First-principles data

1. Al2O3 (amorphous, bare surface), Al atom (bonded to 3 C, and to O of the surface) of intact adsorbed AlMe3, coverage 0.90 per nm²: r2SCAN on r2SCAN+rVV10 geometries (remark: one small patch, and a learned potential made the glass; at best metastable, as a reacted form is lower) initial-state Bader charge of Al (no core hole) 2.33 e, Al Bader charge (core-hole state, incl. hole charge) 2.44 e, screening electrons gained by the adsorbate with the core hole (Bader count, which overstates charge transfer) 0.16
2. pristine Al(111), surface Al atom (bonded to 6 Al, and to F of the adsorbate; 0.3 Å above the adsorbate-free surface's top heavy atom) beside reacted MoF6 (split into F4Mo (on Al) and 2 × F (on Al)), coverage 0.91 per nm²: r2SCAN on r2SCAN+rVV10 geometries (remark: other products may be lower) initial-state Bader charge of Al (no core hole) 0.96 e, Al Bader charge (core-hole state, incl. hole charge) -0.27 e
3. AlN(0001) with a 3:4 ratio of adsorbed F to top-layer Al, surface Al atom (bonded to H and 3 N; 1.9 Å below the adsorbate-free surface's top heavy atom) beside intact adsorbed SiH4, coverage 1.00 per nm²: r2SCAN on r2SCAN+rVV10 geometries (remark: the slab has an unscreened polarization field; a bond of the surface opens) initial-state Bader charge of Al (no core hole) 2.38 e, Al Bader charge (core-hole state, incl. hole charge) 2.59 e
4. AlAs, tellurium at the arsenic position, charge +1, atom: Al with 3 As at 2.43 Å and 1 Te at 2.69 Å, 2.7 Å from the defect: DFT-r2SCAN ground-state partial charge on aluminum from Bader analysis 1.97 e, Bader charge difference Δq of Al (defective minus pristine crystal) -0.02 e
5. bare Cu(111), Al atom (bonded to O and 2 C, and to 2 Cu of the surface) of intact adsorbed AlMe2(OiPr), coverage 0.67 per nm²: r2SCAN on r2SCAN+rVV10 geometries initial-state Bader charge of Al (no core hole) 2.23 e, Al Bader charge (core-hole state, incl. hole charge) 1.89 e, screening electrons gained by the adsorbate with the core hole (Bader count, which overstates charge transfer) 1.01